Calculated properties

compound  space group  case  method  remark  result
Y4Rh3Pt  P4/mmm  neutral Rh vacancy (site 2 of 3), 32-atom cell  DFT-PBEsol  -  density of states within about 0.4 eV of the Fermi energy 0.515 states/eV per atom
Ti3Fe4P4  Immm  Mo substituting for Ti (6-fold site), 1 in 9  GAM  -  density of states within about 0.4 eV of the Fermi energy 0.749 states/eV per atom
Sr2Ca4La  P3m1  neutral Ca vacancy (next to 6 Ca and 6 Sr), 28-atom cell  DFT-HSE06  -  density of states within about 0.4 eV of the Fermi energy 1.118 states/eV per atom
Cu2CdSiSe4  Aem2  -  r²SCAN+SOC  -  density of states within about 0.4 eV of the Fermi energy 0.250 states/eV per atom
RhCoNi4Al6  Pmm2  -  DFT-r2SCAN  -  density of states within about 0.4 eV of the Fermi energy 0.399 states/eV per atom; spin polarization near EF -7.72 %; maximum local spin moment 1.099 Bohr magnetons
HfV6P4  P-6m2  neutral antisite Hf on the vanadium sublattice (4-fold site), 33-atom cell  HSE12s  -  density of states within about 0.4 eV of the Fermi energy 0.557 states/eV per atom
Ti8SiC3  R-3m  Hf substituting for Ti (3-fold site), 1 in 16  DFT-r2SCAN  -  density of states within about 0.4 eV of the Fermi energy 0.638 states/eV per atom
InSb  Cmcm  Ga-on-In substitution (site 1 of 2), 8.33% Ga  SOGGA  doubtful: the k-mesh, or the interpolation on it, may be too coarse  density of states within about 0.4 eV of the Fermi energy 0.413 states/eV per atom
CoPdCuSn  P3m1  Al-on-Co substitution, 1 in 9  DFT-r2SCAN  -  density of states within about 0.4 eV of the Fermi energy 0.749 states/eV per atom
PuPt  Cmcm  -  DFT-HSE06  -  density of states within about 0.4 eV of the Fermi energy 0.503 states/eV per atom; spin polarization near EF 19.70 %; maximum local spin moment 4.824 Bohr magnetons
ordered ZrSb0.5P0.5  P63/mmc  Sc-on-Zr substitution, 1 in 16  DFT-PBEsol  -  density of states within about 0.4 eV of the Fermi energy 0.377 states/eV per atom
HfNb4WC4  P-1  neutral C vacancy (next to 1 Hf, 3 Nb and 2 W), 30-atom cell  DFT-HSE06  -  density of states within about 0.4 eV of the Fermi energy 0.288 states/eV per atom
LaIr2GeSi  I4mm  neutral Ir vacancy, 25-atom cell  vdW-DF-cx  -  density of states within about 0.4 eV of the Fermi energy 0.429 states/eV per atom
Ti4Ni3  R-3  -  DFT-r2SCAN  -  density of states within about 0.4 eV of the Fermi energy 1.198 states/eV per atom
NbMoSi  Pnma  -  HSE12s  -  density of states within about 0.4 eV of the Fermi energy 0.549 states/eV per atom
TaV3Mo2Os2  Pn-3m  -  DFT-r2SCAN  -  density of states within about 0.4 eV of the Fermi energy 0.491 states/eV per atom; enthalpy of mixing ΔH_mix from the Fm-3m end members Ta2MoOs and V2MoOs 43.33 meV/atom
Ag3SeF2  Immm  -  DFT-r2SCAN  -  density of states within about 0.4 eV of the Fermi energy 0.240 states/eV per atom
NiAgIn4  P4/mmm  neutral Ag vacancy, 24-atom cell  r²SCAN+rVV10  -  density of states within about 0.4 eV of the Fermi energy 0.419 states/eV per atom
Ti5Nb3C4  Cm  neutral C vacancy (site 3 of 3), 24-atom cell  DFT-HSE06  -  density of states within about 0.4 eV of the Fermi energy 0.465 states/eV per atom
AgCu2Al  P4mm  neutral Cu vacancy (8-fold site), 32-atom cell  DFT-r2SCAN  -  density of states within about 0.4 eV of the Fermi energy 0.271 states/eV per atom
Pd3Sb2S2  I213  neutral interstitial B atom, 28-atom cell  DFT-r2SCAN  doubtful: the cells may differ in a second way, such as a distortion that only some of them made, so their differences needn't come from the stated change  density of states within about 0.4 eV of the Fermi energy 0.331 states/eV per atom
Co2AuSn  Pmmm  Fe-on-Co substitution (site 1 of 2), under +1% of biaxial strain in the (100) plane ({110} on the underlying tetragonal axes), 1 in 16  SOGGA  -  density of states within about 0.4 eV of the Fermi energy 1.065 states/eV per atom; spin polarization near EF -46.43 %; net μ_spin per cell 10.98 Bohr magnetons; maximum local spin moment 2.387 Bohr magnetons
Ag3Al5  P1  -  DFT-r2SCAN  -  density of states within about 0.4 eV of the Fermi energy 0.266 states/eV per atom
FeRh4AuGa2  P4/mmm  neutral Au vacancy, 32-atom cell  DFT-PBEsol  -  density of states within about 0.4 eV of the Fermi energy 0.813 states/eV per atom; spin polarization near EF 5.86 %; net μ_spin per cell 16.3 Bohr magnetons; maximum local spin moment 3.105 Bohr magnetons
TaSb  P213  -  DFT-PBEsol  -  density of states within about 0.4 eV of the Fermi energy 0.684 states/eV per atom; G_VRH 72.67 GPa; Hill-averaged Young's modulus 189.3 GPa; elastic stiffness coefficient c11 262.8 GPa; elastic stiffness coefficient c12 108.3 GPa; elastic stiffness coefficient c44 69.76 GPa
Sc3Pd4Ag  R-3m  neutral Pd vacancy (next to 3 Ag, 6 Pd and 5 Sc), 32-atom cell  HSE03  -  density of states within about 0.4 eV of the Fermi energy 0.496 states/eV per atom
HfWSi  Pnma  Al-on-Si substitution, 1 in 8  DFT-r2SCAN  -  density of states within about 0.4 eV of the Fermi energy 0.335 states/eV per atom
Ba3Pd7In2  C2/m  Zn-on-In substitution, 1 in 6  DFT-HSE06  -  density of states within about 0.4 eV of the Fermi energy 0.338 states/eV per atom
La2Pt3PdSn2  P3m1  neutral La vacancy (8-fold site), 32-atom cell  TASK  -  density of states within about 0.4 eV of the Fermi energy 0.466 states/eV per atom
ScZr3Rh12  P4/mmm  -  r²SCAN+SOC  -  density of states within about 0.4 eV of the Fermi energy 0.855 states/eV per atom
In5GaN5Sb  P3m1  -  WC  -  density of states within about 0.4 eV of the Fermi energy 0.113 states/eV per atom
In5Ga2Sn4  C2/m  -  DFT-HSE06  -  density of states within about 0.4 eV of the Fermi energy 0.415 states/eV per atom